Computed values

formula; case; method; remark; Bader atomic charge of Ga [e]; total Bader charge of the ligands [e]; outward atomic displacement of Ga [angstrom]; shortest surface bond of the Ga atom [angstrom]; Nb(Ga–surface), remaining
(010) surface of fluorinated β-Ga2O3, 11.6 F atoms/nm²; top Ga atom (originally bonded to 3 F and 2 O) carrying 1 OiPr (the surface has 1 F fewer), cell area 1.37 nm²; r2SCAN+rVV10; the surface is metastable, as it has a lower form; 2.06; -0.53; 0.04; 1.86; 4
five-coordinate site of GaF3(01-12); "top Ga atom (originally bonded to 5 F) carrying 1 Me2amd (the surface has 1 F fewer; Me2amd = N,N'-dimethylacetamidinate), cell area 2.01 nm²"; r2SCAN+rVV10; -; 2.15; -0.37; 0.31; 1.90; 5